Calculated properties

Compound  Symmetry  System  Method  Surface energy [J/m2]
Ir₄Ge₅ (iridium germanide)  P4̄c2  (001) surface plane, terminated by half a layer of IrGe₂, with Ir beneath  r2SCAN  1.74
ScTi2Sn  Cmcm  (010) surface, ending in Sc over Sn  r2SCAN  0.85
HfZr5C6  C2/m  (010) surface, ending in Zr2C2 over HfZrC2  r2SCAN  3.46
Cu₃TiO₄ (copper titanium oxide)  P2/m  (111̄) surface plane, O-terminated, with O and Cu₃Ti beneath  r2SCAN+U  0.71
Na₂Mn(SO₄)₂(111)  C2/c  Na-terminated, with O beneath  r2SCAN+U  0.41
Ca₂ZnAsN(101̄)  P2₁/m  As-terminated, with CaZn beneath  r2SCAN  0.89
cubic Laves phase TaCo₂(100)  -  terminated by half a layer of Ta, with 2 Co beneath  r2SCAN  3.01
AgTe₃ (silver telluride)  Im3̄m  (110) surface plane, terminated by half a layer of Te, with AgTe beneath  r2SCAN+rVV10  0.45
ErIrSi (erbium iridium silicide)  Pnma  (001) surface plane, Er-terminated, with Si beneath  r2SCAN  1.91
TbNbO4  C2/c  (010) surface, ending in 2 O over Tb  r2SCAN  0.84
YRh4B4  P42/nmc  (100) surface, ending in B over half a plane of Rh and YRh2B2  r2SCAN  2.28
Nb₅Sb₄ (niobium antimonide)  I4/m  (310) surface plane, terminated by Sb (out of NbSb), with Nb, Sb, Nb (out of NbSb) and Nb beneath  r2SCAN  1.01